ωB97X-D3(BJ) predicts that gas-phase ligand exchange between PtCl₂(CO)₂ and AlI₃ to form PtClI(CO)₂ and AlClI₂ has a distance between the newly bonded Pt and I atoms in the first product of 2.57 angstrom, a BO_Mayer(Pt–I) of the new bond in product 1 of 0.82 and a q_Hirshfeld(Pt) in product 1 of 0.28 e.
ωB97X-D3(BJ) predicts that gas-phase ligand exchange between PtCl₂(CO)₂ and SiH₂I₂ to form PtClI(CO)₂ and SiH₂ClI has a distance between the newly bonded Pt and I atoms in the first product of 2.57 angstrom, a BO_Mayer(Pt–I) of the new bond in product 1 of 0.82, a q_Hirshfeld(Pt) in product 1 of 0.28 e, a Si-Cl bond length in the second product (bond formed by the reaction) of 2.04 angstrom, a MBO of the newly formed Si–Cl bond in product 2 of 1.18 and a Hirshfeld partial charge q(Si) in the second product of 0.30 e.
ωB97X-D3(BJ) predicts that gaseous PtI2⁻ (doublet, anion of: platinum diiodide) has a centre-to-ligand Pt–I distance of 2.535 angstrom and an I-Pt-I bond angle of 179 °.